Within r²SCAN, Ni3PdGe4 (Pm) is found to have a PDOS(E_F) of nickel 3d orbitals per eV per atom of Ni of 0.34, a PDOS(E_F) of palladium 4d orbitals per eV per atom of Pd of 0.15, a PDOS(E_F) of germanium 4s orbitals per eV per atom of Ge of 0.061 and a PDOS(E_F) of germanium 4p orbitals per eV per atom of Ge of 0.21.

TlBi3O4I2 (Amm2) was studied in r²SCAN, where its Tl 6s electron count per atom (filled states) equals 1.9, its occupied Tl 6s band centre relative to the VBM equals -3.14 eV, its Tl 6p electron count per atom (filled states) equals 0.8, its occupied Tl 6p band centre relative to the VBM equals -2.94 eV, its Bi 6s electron count per atom (filled states) equals 1.8 and its occupied Bi 6s band centre relative to the VBM equals -9.08 eV.

Ca2RuSn2 (C2/m) was studied in r²SCAN, where its rigidity modulus equals 29.0 GPa, its modulus of elasticity equals 74.8 GPa, its lateral contraction ratio ν equals 0.29, its ρ_calc equals 5.41 g/cm³, its bulk modulus under hydrostatic loading equals 58.2 GPa and its universal anisotropy index A^U equals 0.20.

MgPt2Al2 (Pmmn) was studied in r²SCAN, where its Bader volume averaged over Mg sites equals 5.4 Å³, its Bader volume averaged over Pt sites equals 31.4 Å³ and its Bader volume averaged over Al sites equals 7.3 Å³.

Within r²SCAN, ScCu4Zn (F-43m) (remark: metallic, and in good metals electrons carry most of the heat) is found to have a B/G of 2.29, a P-wave velocity V_P of 5.27 km/s, a transverse elastic wave velocity v_t of 2.77 km/s, an average speed of sound of 3.10 km/s, a Debye characteristic temperature of 387 K and a glass limit of κ_lat of 1.1 W/(m·K).

NaCuC2 (P4/mmm) was studied in r2SCAN + SOC, where its hole-band spin splitting equals 0.00 meV, its spin-splitting parameter α of the valence band equals 0.00 eV Å, its conduction band spin-splitting energy equals 0.00 meV and its conduction-band spin-splitting constant α equals 0.00 eV Å.

CaRh2PdC (P4/mmm) was studied in r²SCAN, where its principal component of the electric field gradient at the calcium site equals -0.65 ×10²¹ V/m², its asymmetry parameter of the electric field gradient at Ca equals 0.00, its unsigned quadrupole coupling constant (QCC) of Ca equals 0.643 MHz, its highest zero-field quadrupole resonance frequency of the Ca nuclei equals 0.138 MHz, its principal component of the electric field gradient at the rhodium site equals 2.14 ×10²¹ V/m² and its asymmetry parameter of the electric field gradient at Rh equals 0.24.

Within r²SCAN, Ca3CuGa3Si2 (P-62m) is found to have a Cu 3d electron count per atom (filled states) of 9.7, a centroid of the occupied Cu 3d PDOS (E_F = 0) of -3.26 eV, a Ga 4s electron count per atom (filled states) of 1.3, a centroid of the occupied Ga 4s PDOS (E_F = 0) of -6.34 eV, a Ga 4p electron count per atom (filled states) of 2.5 and a centroid of the occupied Ga 4p PDOS (E_F = 0) of -3.07 eV.

Within r2SCAN+rVV10, CsNa2AlSb2 (Ibam) is found to have an occupied Sb 5p band centre relative to the VBM of -1.44 eV.

BaNiSn2 (Cmmm) was studied in r²SCAN, where its Ba 5p electron count per atom (filled states) equals 6.0, its centroid of the occupied Ba 5p PDOS (E_F = 0) equals -13.43 eV, its Ni 3d electron count per atom (filled states) equals 9.0, its centroid of the occupied Ni 3d PDOS (E_F = 0) equals -1.76 eV, its Sn 5s electron count per atom (filled states) equals 1.6 and its centroid of the occupied Sn 5s PDOS (E_F = 0) equals -7.36 eV.

Within r2SCAN+U, Bi2NiHfO6 (P21/c) is found to have an elastic constant C44 of 83.4 GPa, an elastic constant C55 of 74.5 GPa, an elastic constant C66 of 56.7 GPa, an elastic constant C15 of 3.3 GPa, an elastic constant C25 of 2.9 GPa and an elastic constant C35 of -1.4 GPa.

CoIn8 (P-62m) was studied in r²SCAN, where its rigidity modulus equals 17.2 GPa, its modulus of elasticity equals 46.1 GPa, its lateral contraction ratio ν equals 0.34, its ρ_calc equals 7.69 g/cm³, its bulk modulus under hydrostatic loading equals 48.0 GPa and its universal anisotropy index A^U equals 0.08.